Task: estimate the PET-OMAD-S (machine-learned potential) result for Al₄Ga₅InSb₁₀ (space group Pm, #6).
Answer: G_Hill 26.41 GPa, VRH-averaged elastic modulus E 66.82 GPa, highest zone-center phonon frequency of the computed cell 325.2 cm^-1 and Ga₃Al₂Sb₅–In₃Al₂Sb₅ mixing energy (Cm endmembers as reference) 2.975 meV per atom

Task: estimate the PBEsol result for a Br-for-S substitution in InTaS₂ (space group P3m1, #156) (1 in 18).
Answer: length of lattice vector a 3.274 Å, unit cell dimension c 8.835 Å, average distance from the dopant site to its 3 nearest neighbors 2.607 Å and relative variation of the volume per atom 1.523 %

Q: What does SevenNet-l3i5 (machine-learned potential) give for GaAl₂TiO₆ (space group R3, #146)?
A: The second-order elastic constant C44 is 84.34 GPa, the highest zone-center phonon frequency of the computed cell is 666.1 cm^-1 and the TiAl₃O₆–TiGa₃O₆ mixing energy (R3 endmembers as reference) is 7.020 meV per atom.

Task: estimate the PW91 result for an I-for-Te substitution in a sheet of BiSbSe₂Te (25% I).
Answer: work function 4.61 eV

Task: estimate the r²SCAN result for GaAl₂F₉ (space group P3̄m1, #164) (remark: doubtful: it includes the strain energy of another functional's geometry).
Answer: formation energy -3.48 eV per atom

Q: What does PBE+D3(BJ) give for ZrHf₂SSe₅ (space group Cm, #8)?
A: The mean Hf–neighbor distance (6 nearest neighbors) is 2.638 Å and the mean Zr–neighbor distance (6 nearest neighbors) is 2.684 Å.

Task: estimate the r²SCAN result for PtRu (space group P6̄m2, #187).
Answer: formation energy 0.14 eV per atom

Task: estimate the r²SCAN result for the (110) surface of TiNbSi4 (space group F222) (6.2 Å film).
Answer: work function 4.19 eV

Task: estimate the PBE result for a C-for-N substitution in zirconium nitride (space group I4/mmm, #139) (under -3% of biaxial strain in the (001) plane, 6.25% C).
Answer: average DOS within approximately ±0.4 eV of the Fermi level 0.303 states/eV per atom

Task: estimate the HSE06@PBE result for the (001) surface of rock-salt sodium fluoride (11.7 Å film).
Answer: ionization potential 8.63 eV

Q: What does LDA give for a 2D form of CdCl2-type nickel iodide (space group R3̄m, #166) (2 layers) (remark: not the ground state)?
A: The CBM depth below vacuum is 5.21 eV.

Q: What does PBE give for the (100) surface of SnNiCu₂ (space group Pmn2₁, #31) (6.4 Å film) (remark: doubtful: it includes the strain energy of another functional's geometry)?
A: The γ_surf is 1.15 J m-2.

Task: estimate the r²SCAN result for the (110) surface of aluminum antimonide (11.0 Å film).
Answer: CBM depth below vacuum 4.27 eV
Experiment gives it an electron affinity of 3.65 eV (single crystal, (110) face, photoelectric threshold minus gap).

Task: estimate the LDA result for the (11-20) surface of InNbSi2 (space group R3m) (5.2 Å film).
Answer: work function 4.20 eV

Q: What does SevenNet-l3i5 (machine-learned potential) give for Ti₂ZrHf₂N₅ (space group Imm2, #44)?
A: The bulk modulus B0 is 259 GPa.

Task: estimate the PBEsol result for Na2SrGeS4 (space group I-42m).
Answer: hole effective mass (harmonic mean over directions) 1.233 m_0 and highest zone-center phonon frequency of the computed cell 372.8 cm^-1

Task: estimate the r²SCAN result for a Sn-for-Al substitution in Al₄Ni₃Co (space group Im3̄m, #229) (1 in 16).
Answer: average DOS within approximately ±0.4 eV of the Fermi level 0.363 states/eV per atom, degree of spin polarisation around EF -12.61 %, total magnetic moment per cell 6.133 μB and maximum site-projected spin moment 1.222 μB

Task: estimate the SevenNet-l3i5 (machine-learned potential) result for a neutral O vacancy defect (site 2 of 3) in silica (space group P1̄, #2) (36-atom cell, O-rich).
Answer: E_form 5.52 eV

Q: What does PBE give for ZrSiC₂ (space group P6₃mc, #186)?
A: The electron effective mass m* is 0.24 m_0.

Q: What does r²SCAN give for the (100) surface of PdNiGeSi (space group Pmn21) (5.0 Å film)?
A: The work function is 4.53 eV.

Q: What does PBE give for the (100) surface of GaAlN2 (space group Pmn21) (7.9 Å film)?
A: The γ_surf is 1.92 J m-2.

Task: estimate the PBE result for a 2D form of Pb₄SO₃.
Answer: formation energy -0.81 eV per atom

Task: estimate the PW91 result for Li3FeCo2O6 (space group C2/m).
Answer: average DOS within approximately ±0.4 eV of the Fermi level 0.236 states/eV per atom, degree of spin polarisation around EF -29.40 % and maximum site-projected spin moment 3.923 μB

Task: estimate the rev-vdW-DF2 result for the (11-20) surface of AlB2 (space group P6/mmm) (6.0 Å film).
Answer: work function 5.04 eV

Task: estimate the PBEsol result for PtPdGeSi (space group P21/m).
Answer: cell volume per atom 15.4 Å³/atom

Task: estimate the HSE06 result for Zn2PBr (space group P3m1).
Answer: calculated energy band gap 0.76 eV

Q: What does PBEsol give for a (110)-oriented slab of aluminum arsenide (about 8 Å thick)?
A: The length of lattice vector a is 4.020 Å, the b-axis length is 5.685 Å, the average nearest-neighbor distance ⟨dNN⟩ is 2.439 Å and the out-of-plane distance between the outermost atoms is 6.525 Å.

Q: What does r²SCAN give for a neutral Se antisite on the Te site in a sheet of Al₂TeSe (36-atom cell) (remark: doubtful)?
A: The ionization potential is 5.71 eV.

Task: estimate the rSCAN result for NiIr3 (space group Pm-3m) (remark: doubtful).
Answer: formation energy 0.08 eV per atom

Task: estimate the HSE06@PBE result for a neutral Si antisite on the Hf site (site 2 of 2) in Hf₂GeSiO₈ (space group I4̄, #82) (24-atom cell).
Answer: calculated widest gap in the density of states around EF 4.484 eV and calculated energy of the lowest unoccupied state relative to the highest occupied state 4.484 eV

Task: estimate the LDA result for a neutral Te vacancy defect in cadmium telluride (32-atom cell).
Answer: avg. 1NN radial relaxation around the defect (+ outward, − inward) -0.623 Å and largest host-atom relaxation distance 0.623 Å

Task: estimate the PBEsol result for MoTa (space group Cmmm, #65).
Answer: length of lattice vector a 3.199 Å, b-axis length 4.604 Å and unit cell dimension c 4.438 Å